DFT results

Within HSE06 ΔSCF on r²SCAN geometries, an In atom (with a share of the trapped electrons; neighbours O at 2.09, 2.12 and 2.19 Å; nearest metal Zn at 2.65 Å; 1.49 Å from the defect) at an O vacancy (charge 0; the missing O was bonded to 1 In and 3 Zn; nearest metals In at 1.5 Å, Zn at 2.0 Å, Zn at 2.1 Å, Zn at 2.2 Å and Ga at 3.9 Å) in amorphous InGaZnO4 (a-InGaZnO4) (remark: not checked against measurements; a learned potential made the glass) is found to have a XPS chemical shift ΔEb of the In 3d level relative to its mean in the defect-free film of -0.29 eV.